Calculated properties

r2SCAN+rVV10 run on N₂ adsorbed on single-layer WS₂ without a substrate, associative (non-dissociative) adsorption at 0.72 nm⁻² finished: surface preparation energy (distortion to the adsorption geometry) = 0.00 eV, adsorbate deformation energy = 0.00 eV, adsorbate-surface interaction energy relative to the deformed fragments = -0.09 eV, Ec^nl contribution to E_ads = -0.08 eV, ZPE change on adsorption = 0.01 eV, highest harmonic wavenumber of the adsorbate = 2423 cm-1
r2SCAN+rVV10 run on SiMe3(NHSiMe3) adsorbed on bare wurtzite ZnO(10-10), associative (non-dissociative) adsorption at 0.54 nm⁻² (remark: at best metastable, as a reacted form is lower in r2SCAN+rVV10) finished: surface preparation energy (distortion to the adsorption geometry) = 0.45 eV, adsorbate deformation energy = 0.54 eV, adsorbate-surface interaction energy relative to the deformed fragments = -2.73 eV, Ec^nl contribution to E_ads = -0.66 eV
r2SCAN+rVV10 run on TiF₄(ads) on bare cubic-phase TaN(100), distorted, associative (non-dissociative) adsorption at 0.65 nm⁻² (remark: the thin slab distorts; the surface is metastable, as it has a lower form) finished: surface preparation energy (distortion to the adsorption geometry) = 0.49 eV, adsorbate deformation energy = 4.50 eV, adsorbate-surface interaction energy relative to the deformed fragments = -9.05 eV, Ec^nl contribution to E_ads = -0.49 eV, ZPE change on adsorption = 0.01 eV, highest harmonic wavenumber of the adsorbate = 487 cm-1
r2SCAN+rVV10 run on SiMe3(NMe2) adsorbed on hydroxylated monoclinic ZrO2(-111), with 2.3 terminal OH, 2.3 bridging OH and 2.3 H2O per nm², coverage 0.75 per nm², intact finished: surface preparation energy (distortion to the adsorption geometry) = 0.34 eV, adsorbate deformation energy = 0.07 eV, adsorbate-surface interaction energy relative to the deformed fragments = -1.26 eV, Ec^nl contribution to E_ads = -0.51 eV
r2SCAN+rVV10 run on NH₂ on clean diamond(100) with an (2×1) reconstruction of unbuckled dimers, associative (non-dissociative) adsorption at 0.99 nm⁻² finished: surface preparation energy (distortion to the adsorption geometry) = 0.47 eV, adsorbate deformation energy = 0.03 eV, adsorbate-surface interaction energy relative to the deformed fragments = -4.17 eV, Ec^nl contribution to E_ads = -0.15 eV, ZPE change on adsorption = 0.24 eV, highest harmonic wavenumber of the adsorbate = 3562 cm-1
r2SCAN+rVV10 run on dicobalt hexacarbonyl tert-butylacetylene adsorbed on Si(100)-(2×1), with one F on each dimer atom, associative (non-dissociative) adsorption at 0.42 nm⁻² finished: surface preparation energy (distortion to the adsorption geometry) = 0.06 eV, adsorbate deformation energy = 0.03 eV, adsorbate-surface interaction energy relative to the deformed fragments = -0.94 eV, Ec^nl contribution to E_ads = -0.56 eV
r2SCAN+rVV10 run on hexafluoroacetylacetone (enol) adsorbed on a free monolayer of WSe2, associative (non-dissociative) adsorption at 0.66 nm⁻² finished: surface preparation energy (distortion to the adsorption geometry) = 0.00 eV, adsorbate deformation energy = 0.02 eV, adsorbate-surface interaction energy relative to the deformed fragments = -0.60 eV, Ec^nl contribution to E_ads = -0.45 eV
r2SCAN+rVV10 run on O₃ on GaN(0001) where there are three Cl to every four outermost Ga atoms, associative (non-dissociative) adsorption at 0.95 nm⁻² (remark: distant slab atoms move, so it may depend on the cell's size; the slab has an unscreened polarization field; at best metastable, as a reacted form is lower in r2SCAN+rVV10) finished: surface preparation energy (distortion to the adsorption geometry) = 0.69 eV, adsorbate deformation energy = 0.22 eV, adsorbate-surface interaction energy relative to the deformed fragments = -1.23 eV, Ec^nl contribution to E_ads = -0.22 eV, ZPE change on adsorption = 0.05 eV, highest harmonic wavenumber of the adsorbate = 1307 cm-1
r2SCAN+rVV10 run on atomic N adsorbed on Cu(100), with half a layer of Cl in fourfold hollows (c(2×2)), surface concentration 0.99E14 cm-2 finished: surface preparation energy (distortion to the adsorption geometry) = 0.65 eV, adsorbate-surface interaction energy relative to the deformed fragments = -3.60 eV, Ec^nl contribution to E_ads = -0.15 eV, ZPE change on adsorption = 0.10 eV, highest harmonic wavenumber of the adsorbate = 630 cm-1
r2SCAN+rVV10 run on BCl₃ adsorbed on a clean amorphous HfO₂ surface, associative (non-dissociative) adsorption at 0.84 nm⁻² (remark: one small patch, and a learned potential made the glass; at best metastable, as a reacted form is lower in r2SCAN+rVV10) finished: surface preparation energy (distortion to the adsorption geometry) = 0.91 eV, adsorbate deformation energy = 1.71 eV, adsorbate-surface interaction energy relative to the deformed fragments = -4.92 eV, Ec^nl contribution to E_ads = -0.35 eV, ZPE change on adsorption = 0.03 eV, highest harmonic wavenumber of the adsorbate = 1060 cm-1
r2SCAN+rVV10 run on HNMe2 adsorbed on amorphous Si3N4 with 4.3 F and 4.3 NH per nm², associative (non-dissociative) adsorption at 0.86 nm⁻² (remark: one small patch, and a learned potential made the glass; the surface is metastable, as it has a lower form) finished: surface preparation energy (distortion to the adsorption geometry) = 0.81 eV, adsorbate deformation energy = 0.05 eV, adsorbate-surface interaction energy relative to the deformed fragments = -1.94 eV, Ec^nl contribution to E_ads = -0.29 eV
r2SCAN+rVV10 run on NO/Cu₂O(111), clean surface, associative (non-dissociative) adsorption at 0.81 nm⁻² (remark: distant slab atoms move, so it may depend on the cell's size; the surface is metastable, as it has a lower form) finished: surface preparation energy (distortion to the adsorption geometry) = 0.20 eV, adsorbate deformation energy = 0.02 eV, adsorbate-surface interaction energy relative to the deformed fragments = -1.51 eV, Ec^nl contribution to E_ads = -0.12 eV, ZPE change on adsorption = 0.04 eV, highest harmonic wavenumber of the adsorbate = 1748 cm-1